Computed values

formula, symmetry, system, functional, work function φ [eV]
(01-15)-oriented Co3Mg2Si surface, R-3m, -, r²SCAN, 4.1
(102)-oriented RhTbAs surface, Pnma, -, r²SCAN, 3.1
(011)-oriented SnNiMg4 surface, Immm, NM calculation, r²SCAN, 3.8
Nb2OsB2, P4/mnc, (101) surface, PBEsol, 4.5
(310)-oriented Ni4Si surface, I4/m, NM calculation, r²SCAN, 4.9
BiSc3Te2, R-3m, (01-15) surface, r2SCAN+rVV10, 3.0
Zr5NiGe3, P63/mcm, "(10-10) surface, no spin", r²SCAN, 4.2
(001)-oriented GaInRh2 surface, P4/mmm, -, r²SCAN, 3.8
Co2AlSn, Fm-3m, (331) surface, r²SCAN, 4.4
(210)-oriented InTa3 surface, Pm-3n, -, r²SCAN, 4.3
(102)-oriented Ga5NiSc surface, P4/mmm, NM calculation, r²SCAN, 4.3
UPt, Cmcm, (101) surface, r²SCAN, 3.3